Simulation summary

With r²SCAN+SOC, we obtain for orthorhombic Ag₂H₂F₅(010) surface in Immm, orthorhombic (film thickness 4.8 Å) a calculated E_gap of 0.00 eV. With GAM, we obtain for a neutral Sn-on-In antisite in Ni3InSnSe2 in R-3m (28-atom cell) a DOS within ~0.4 eV of EF of 0.574 states/eV per atom. With DFT (r2SCAN), we obtain for a neutral Co-on-Pt antisite (next to 2 Co, 2 Ni and 8 Pt) in orthorhombic Co₂Pt₆Ni in Fmmm, orthorhombic (27-atom host supercell) a DOS within ~0.4 eV of EF of 0.778 states/eV per atom, a spin polarization near the Fermi level of -49.38 %, a net spin magnetic moment per cell of 23.6 Bohr magnetons and a highest spin moment of any atom of 2.251 Bohr magnetons. With DFT (PBEsol), we obtain for a neutral Ge-on-Ni antisite in trigonal Pd₃Ni₃Ge₂Si in P31m, trigonal (27-atom host supercell) a DOS within ~0.4 eV of EF of 0.297 states/eV per atom.